Calculated properties

We ran DFT-PBEsol on monoclinic In2Sc3YP3N3 (#12) and found that its average distance between N and its 6 nearest neighbours is 2.555 Å and its average distance between P and its 6 nearest neighbours is 2.642 Å.
We ran DFT-PBE on monoclinic NbTa5N3 (#8) and found that its average distance between N and its 6 nearest neighbours is 2.165 Å.
When monoclinic Nb4AsN3 (#5) is calculated with DFT-r2SCAN, the average distance between N and its 6 nearest neighbours is 2.326 Å and the average distance between As and its 6 nearest neighbours is 2.438 Å.
When orthorhombic Sc3SN2 (#71) is calculated with DFT-PBE, the average distance between N and its 6 nearest neighbours is 2.331 Å.
When monoclinic NbTaCN (#8) is calculated with DFT-PBE, the average distance between N and its 6 nearest neighbours is 2.255 Å and the average distance between C and its 6 nearest neighbours is 2.252 Å.